Computed values

a-Al2O3 with a surface OH coverage of 7.2 per nm², reaction OH* + APTES → C9H22NO3Si* + H2O (APTES = (3-aminopropyl)triethoxysilane), 1.11 nm² cell, gas at 10 Pa by transition-state theory on rev-vdW-DF2//r2SCAN+rVV10 (remark: this method missed its lab check on sticking probabilities; a lower path may exist; crowded by its periodic images; one patch of a glass that a learned potential made; the slab has a lower form; with estimated vibrations) => log10 of net reaction events per site per second at 150 °C, disregarding competing reactions -5.5, log10 of net reaction events per site per second at 250 °C, disregarding competing reactions -2.2, log10 of net reaction events per site per second at 350 °C, disregarding competing reactions -1.3, log10 of net reaction events per site per second at 450 °C, disregarding competing reactions -1.8
bare Cu(111), reaction Hf(NMe2)4 → C8H23HfN4* + H* (by C-H scission; Hf(NMe2)4 = tetrakis(dimethylamido)hafnium) at a full inhibitor layer of trichloro(propyl)silane (bound by Si(nPr)Cl3 → SiC3H7Cl2* + Cl*; 2.0 per nm²), 1.48 nm² cell, gas at 10 Pa by transition-state theory on optB88-vdW//r2SCAN+rVV10 (remark: not checked against measurements; an unconfirmed saddle; assumes that the H is carried off; the inhibitors move aside, over an unknown barrier; with estimated vibrations) => log10 of net reaction events per site per second at 150 °C, disregarding competing reactions 1.8, log10 of net reaction events per site per second at 250 °C, disregarding competing reactions 0.4, log10 of net reaction events per site per second at 350 °C, disregarding competing reactions -0.5
methylated amorphous SiO2 (a model of SiOCH), with 2.8 Si-CH3 and 1.4 OH per nm², reaction [C2H3O2]* + Ru(cymene)(chd) → [C2H3O2]Ru(cymene)* + chd (Ru(cymene)(chd) = (1,3-cyclohexadiene)(p-cymene)ruthenium) at a full inhibitor layer of acetic acid (bound by AcOH + OH* → C2H3O2* + H2O; 0.7 per nm²), 1.45 nm² cell, gas at 10 Pa by transition-state theory on HSE06-D3(BJ)//r2SCAN+rVV10 (remark: not checked against measurements; from a constrained structure, not a true saddle; one patch of a glass that a learned potential made; the constraint may raise the top; the slab may have a lower form; the true top may be higher; with estimated vibrations) => log10 of net reaction events per site per second at 150 °C, disregarding competing reactions -34.0, log10 of net reaction events per site per second at 250 °C, disregarding competing reactions -28.1, log10 of net reaction events per site per second at 350 °C, disregarding competing reactions -24.1
bare TiN(100) surface, reaction [C2H6N]* + Ru(dmbd)(CO)3 → [C2H6N]Ru(dmbd)(CO)2* + CO (Ru(dmbd)(CO)3 = tricarbonyl(2,3-dimethylbutadiene)ruthenium) at a full inhibitor layer of bis(dimethylamino)dimethylsilane (bound by SiMe2(NMe2)2 → SiC4H12N* + C2H6N*; 1.1 per nm²), less one molecule per cell,, 1.78 nm² cell, gas at 10 Pa by transition-state theory on rev-vdW-DF2//r2SCAN+rVV10 (remark: not checked against measurements; a lower path may exist; from a constrained structure, not a true saddle; with estimated vibrations) => log10 of net reaction events per site per second at 150 °C, disregarding competing reactions -23.5, log10 of net reaction events per site per second at 250 °C, disregarding competing reactions -19.7, log10 of net reaction events per site per second at 350 °C, disregarding competing reactions -17.1
a-Si3N4 with 4.3 NH2/nm² and 4.3 NH/nm², reaction WF6 → WF5* + F* at a full inhibitor layer of acetylacetone (enol) (bound by Hacac + NH2* → C5H7O2* + NH3; 3.4 per nm²), less one molecule per cell,, 1.16 nm² cell, gas at 10 Pa by transition-state theory on rev-vdW-DF2//r2SCAN+rVV10 (remark: not checked against measurements; a product has no bond to the surface, and might desorb; a surface atom is drawn up, over an unknown barrier; an unconfirmed saddle; its edge-sharing tetrahedra may be unusually reactive; one patch of a glass that a learned potential made; the slab has a lower form; with estimated vibrations) => log10 of net reaction events per site per second at 250 °C, disregarding competing reactions -12.8, log10 of net reaction events per site per second at 400 °C, disregarding competing reactions -9.7, log10 of net reaction events per site per second at 550 °C, disregarding competing reactions -7.8
w-CoO(0001) with a bridging OH density of 5.7 × 10¹⁴ cm⁻² (Co native oxide model), reaction HfCl4 → HfCl3* + Cl* at a full inhibitor layer of acetic acid (bound by AcOH + OH* → C2H3O2* + H2O; 5.7 per nm²), less one molecule per cell,, 1.40 nm² cell, gas at 10 Pa by transition-state theory on optB88-vdW//r2SCAN+rVV10 (remark: not checked against measurements; from a constrained structure, not a true saddle; other bonds change too; the product can fall back, so it assumes a further step that takes 1 s; this method nearly closes the oxide's gap; with estimated vibrations) => log10 of net reaction events per site per second at 150 °C, disregarding competing reactions -4.4, log10 of net reaction events per site per second at 250 °C, disregarding competing reactions -3.4, log10 of net reaction events per site per second at 350 °C, disregarding competing reactions -2.7
W(110) (clean surface), reaction MoCl5 → MoCl4* + Cl* at a full inhibitor layer of iodoethane (bound by EtI → C2H4* + I* + ½ H2; 2.7 per nm²), less one molecule per cell,, 1.48 nm² cell, gas at 10 Pa by transition-state theory on r2SCAN+rVV10 (remark: not checked against measurements; an unconfirmed saddle; the inhibitors move aside, over an unknown barrier; the product can fall back, so it assumes a further step that takes 1 s; the reference layer relaxed to a lower form; with estimated vibrations) => log10 of net reaction events per site per second at 250 °C, disregarding competing reactions -0.8, log10 of net reaction events per site per second at 400 °C, disregarding competing reactions -0.4, log10 of net reaction events per site per second at 550 °C, disregarding competing reactions -0.1
bare Ru(0001), reaction [C4H7O2]* + Ru(EtCp)2 → EtCp* + [C4H7O2]Ru(EtCp)* (Ru(EtCp)2 = bis(ethylcyclopentadienyl)ruthenium) at a full inhibitor layer of butanoic acid (bound by nPrCOOH → C4H7O2* + ½ H2; 6.3 per nm²), 1.57 nm² cell, gas at 10 Pa by transition-state theory on optB88-vdW//r2SCAN+rVV10 (remark: not checked against measurements; a structure isn't fully relaxed; a surface atom is drawn up, over an unknown barrier; from a constrained structure, not a true saddle; its electronic state is in doubt; the final products' energy is unknown; with estimated vibrations) => log10 of net reaction events per site per second at 150 °C, disregarding competing reactions -123.8, log10 of net reaction events per site per second at 250 °C, disregarding competing reactions -100.5, log10 of net reaction events per site per second at 350 °C, disregarding competing reactions -84.5
a-InGaZnO4 with a surface OH coverage of 6.9 per nm², reaction O-H* + MoO2Cl2 → O-MoOCl2(OH)*, 1.16 nm² cell, gas at 10 Pa by transition-state theory on ωB97M-V//r2SCAN+rVV10 (remark: r2SCAN+rVV10 missed its lab check on sticking probabilities; a lower path may exist; one patch of a glass that a learned potential made; the adsorbed molecule has a nearly broken bond; the product can fall back, so it assumes a further step that takes 1 s; the slab has a lower form; with estimated vibrations) => log10 of net reaction events per site per second at 150 °C, disregarding competing reactions -3.3, log10 of net reaction events per site per second at 250 °C, disregarding competing reactions -2.2, log10 of net reaction events per site per second at 350 °C, disregarding competing reactions -1.6, log10 of net reaction events per site per second at 450 °C, disregarding competing reactions -2.5
a-Ta2O5 with a surface OH coverage of 4.7 per nm², reaction O-H* + MoOF4 → O-MoOF3* + HF, 1.27 nm² cell, gas at 10 Pa by transition-state theory on ωB97M-V//r2SCAN+rVV10 (remark: r2SCAN+rVV10 missed its lab check on sticking probabilities; a lower path may exist; a proton moves first, over the path's highest saddle; includes a surface proton's move; one patch of a glass that a learned potential made; the slab has a lower form; with estimated vibrations) => log10 of net reaction events per site per second at 150 °C, disregarding competing reactions 4.3, log10 of net reaction events per site per second at 250 °C, disregarding competing reactions 4.2, log10 of net reaction events per site per second at 350 °C, disregarding competing reactions 4.2, log10 of net reaction events per site per second at 450 °C, disregarding competing reactions 4.2
Mo(110) (clean surface), reaction MoCl5 → MoCl4* + Cl* at a full inhibitor layer of methanesulfonic acid (bound by MeSO3H → CH3SO3* + ½ H2; 5.9 per nm²), 1.54 nm² cell, gas at 10 Pa by transition-state theory on r2SCAN+rVV10 (remark: not checked against measurements; each molecule is taken to wait as the bound ion; the adsorbed precursor is ionized, so this holds only at about one per cell; the inhibitors move aside, over an unknown barrier; the product can fall back, so it assumes a further step that takes 1 s; with estimated vibrations) => log10 of net reaction events per site per second at 250 °C, disregarding competing reactions -15.8, log10 of net reaction events per site per second at 400 °C, disregarding competing reactions -14.8, log10 of net reaction events per site per second at 550 °C, disregarding competing reactions -14.7
hydroxylated monoclinic ZrO2(-111), with 4.5 bridging OH per nm², reaction O-[C4H12NSi]* + Zr(NMe2)4 → O-Zr(NMe2)3* + [C4H12NSi]NMe2* (Zr(NMe2)4 = tetrakis(dimethylamido)zirconium) at a full inhibitor layer of bis(dimethylamino)dimethylsilane (bound by SiMe2(NMe2)2 + H* → SiC4H12N* + C2H7N; 2.3 per nm²), 1.33 nm² cell, gas at 10 Pa by transition-state theory on r2SCAN+rVV10 (remark: not checked against measurements; from a constrained structure, not a true saddle; the final products' energy is unknown; the reference layer relaxed to a lower form; with estimated vibrations) => log10 of net reaction events per site per second at 150 °C, disregarding competing reactions -47.7, log10 of net reaction events per site per second at 250 °C, disregarding competing reactions -40.1, log10 of net reaction events per site per second at 350 °C, disregarding competing reactions -35.0
bare Si0.5Ge0.5(100), with buckled dimers (p(2×2)), reaction GeH4 → GeH3* + H*, 1.22 nm² cell, gas at 10 Pa by transition-state theory on optB88-vdW//r2SCAN+rVV10 (remark: r2SCAN+rVV10 missed its lab check on sticking probabilities; a by-product's leaving isn't counted; a lower path may exist; one random arrangement of the alloy; the product can fall back, so it assumes a further step that takes 1 s) => log10 of net reaction events per site per second at 150 °C, disregarding competing reactions 1.9, log10 of net reaction events per site per second at 250 °C, disregarding competing reactions 1.9, log10 of net reaction events per site per second at 350 °C, disregarding competing reactions 1.3, log10 of net reaction events per site per second at 450 °C, disregarding competing reactions -0.2
a-HfO2 with a surface OH coverage of 6.7 per nm², reaction [C4H9S]* + HfCp(NMe2)3 → NMe2* + [C4H9S]Hf(C5H5)(NMe2)2 (HfCp(NMe2)3 = (cyclopentadienyl)tris(dimethylamido)hafnium) at a full inhibitor layer of butanethiol (bound by BuSH + OH* → C4H9S* + H2O; 3.3 per nm²), less one molecule per cell,, 1.19 nm² cell, gas at 10 Pa by transition-state theory on rev-vdW-DF2//r2SCAN+rVV10 (remark: not checked against measurements; from a constrained structure, not a true saddle; in the adsorbed product the ligand only bridges to the surface; one patch of a glass that a learned potential made; the constraint may raise the top; the products lie above the transition state; the separated products may be too high; with estimated vibrations) => log10 of net reaction events per site per second at 150 °C, disregarding competing reactions -13.6, log10 of net reaction events per site per second at 250 °C, disregarding competing reactions -11.7, log10 of net reaction events per site per second at 350 °C, disregarding competing reactions -10.4
a-TiO2 with a surface OH coverage of 4.1 per nm², reaction O-[C5H13O2Si]* + Hf(NMe2)4 → O-Hf(NMe2)3* + [C5H13O2Si]NMe2* (Hf(NMe2)4 = tetrakis(dimethylamido)hafnium) at a full inhibitor layer of trimethoxy(propyl)silane (bound by Si(nPr)(OMe)3 + H* → SiC5H13O2* + CH4O; 2.0 per nm²), less one molecule per cell,, 1.46 nm² cell, gas at 10 Pa by transition-state theory on HSE06-D3(BJ)//r2SCAN+rVV10 (remark: not checked against measurements; an unconfirmed saddle; one patch of a glass that a learned potential made; other bonds change too; the product can fall back, so it assumes a further step that takes 1 s; with estimated vibrations) => log10 of net reaction events per site per second at 150 °C, disregarding competing reactions -12.5, log10 of net reaction events per site per second at 250 °C, disregarding competing reactions -13.0, log10 of net reaction events per site per second at 350 °C, disregarding competing reactions -13.9